Zr₃Re₃OsBe₂ (No. 95), (1 1 6)-oriented surface; r2SCAN meta-GGA; γ_surf: 2.70 J m⁻²
Zn₂Mn₃Cr₄GeSe₃S₅ (No. 157), (0001)-oriented surface; r2SCAN meta-GGA; γ_surf: 0.56 J m⁻²